First-principles data

formula, case, theory, remark, energy of mixing from Sb2Se3 and Bi2Se3 as such sheets [meV/atom]
BiSb5Se9, atomically thin sheet, PET-OMAD-S (machine-learned potential), doubtful: the cell and its end members may not have kept one structure, -1.385